First-principles data

1. Al₃P₂Sb (space group I4̄m2, tetragonal), Ge substitutional on Al (next to 2 P and 2 Sb), substituted fraction x = 1/15: PBEsol (remark: doubtful: the moment doesn't fit the electron count, so bands are partly filled on this k-mesh) total magnetic moment per cell 0.630 Bohr magnetons, largest local spin magnetic moment μ_spin 0.078 Bohr magnetons
2. spinel ZnGa₂O₄, Ti substitutional on Zn, substituted fraction x = 1/4: BEEF-vdW (remark: doubtful: the moment doesn't fit the electron count, so bands are partly filled on this k-mesh) total magnetic moment per cell 1.707 Bohr magnetons, largest local spin magnetic moment μ_spin 1.374 Bohr magnetons